r2SCAN+rVV10 run on dried non-crystalline SiO₂ featuring exposed, strained Si sites and free OH groups at an areal density of 1.4 nm⁻², reaction O-H* + B2H6 → O-B2H5* + H2, 1.45 nm² cell (remark: this method missed its lab check on barriers; one patch of a glass that a learned potential made; other bonds change too; the slab has a lower form) finished: Ea from the adsorbed state = 1.08 eV, transition-state level, with the zero of energy at the separated reactants = 0.69 eV
r2SCAN+rVV10 run on Si(111) with one H bonded to every outermost Si atom, etch step (*Si)Si(OH)3 + OH(g) → *Si• + Si(OH)4(g) (OH• breaking the last Si-Si back bond; once the site has reacted with 2 H2O), 1.15 nm² cell (remark: this method missed its lab check on barriers; no saddle was found; semilocal DFT tends to lower or remove radicals' barriers) finished: Ea from the initial state of the path = 0.00 eV